Within r²SCAN+D3(BJ), HgGaAlTeS₂Se [P1, #1] (remark: doubtful: it includes the strain energy of another functional's geometry) is found to have a ΔE_mix vs. P1 HgGaAlS₃Se and P1 HgGaAlTe₃Se of 12.26 meV/atom.